- IrSe2Br in P21/c: r2SCAN+D4 computed band gap 1.17 eV
- Mn2OSe in I-42d: BEEF-vdW computed band gap 1.26 eV